formula  case  functional  remark  Ge-O distance at the transition state (a bond that the reaction forms) [Å]  Si-H distance at the transition state (a bond that the reaction forms) [Å]  O-H distance at the transition state (a bond that the reaction breaks) [Å]  Ge-Si distance at the transition state (a bond that the reaction breaks) [Å]
Si₀.₅Ge₀.₅(100)-2×1 with one H saturating the dangling bond of each dimer atom  etch step (*Si)Ge(OH)3 + H2O(g) → *SiH + Ge(OH)4(g) (H2O breaking the last Ge-Si back bond; once the site has reacted with 2 H2O), at the germanium atom originally bound to oxygen at 1.78, 1.79 and 1.80 Å and to silicon at 2.39 Å, with the 2.39 Å bond being cleaved, 1.22 nm² slab model  r2SCAN+rVV10  one random arrangement of the alloy; the saddle covers only part of the step  1.95  2.50  0.99  3.63